First-principles data

At the HSE06 on r2SCAN geometries level, a Zn atom (bonded to 3 O and 1 H; to 4 O without the defect; 1.72 Å from the defect) at an O vacancy holding two H (charge +2; as one H on metal and a hydroxyl; the missing O was bonded to 1 Ga and 3 Zn; nearest metals Zn at 1.8 Å, Zn at 1.9 Å, Zn at 2.7 Å, Ga at 3.1 Å and In at 3.4 Å) in a-InGaZnO<sub>4</sub> (remark: such values missed their lab check; a learned potential made the glass) shows a nuclear quadrupole coupling constant C_Q of ⁶⁷Zn of -16.3 MHz.